Computed values

the transition state of the gas-phase reaction Ru(acac)2(CO)2 + C6H5OH → Ru(OC6H5)(acac)(CO)2 + Hacac, singlet path; second reactant: a molecular model of a phenolic hydroxyl; surface modeled: an oxidised carbon mask, or a resist; Hacac: acetylacetone (enol), acac: acetylacetonate; ωB97X-D3(BJ); H-O distance (forming bond): 1.13 Å; H-O Mayer bond order (forming bond): 0.66
transition state of the gas-phase protolysis Ni(dmap)2 + CH3OH → Ni(CH3O)(dmap) + Hdmap, triplet path; Hdmap: 1-dimethylamino-2-propanol, dmap: 1-dimethylamino-2-propoxide; ωB97X-V; H-O distance (forming bond): 1.23 Å; H-O Mayer bond order (forming bond): 0.48
transition state of the gas-phase silylation Ni(acac)2 + SiH2Cl2 → Ni(SiHCl2)(acac) + Hacac, triplet path; Hacac: acetylacetone (enol), acac: acetylacetonate; ωB97X-D3(BJ); H-O distance (forming bond): 1.21 Å; H-O Mayer bond order (forming bond): 0.40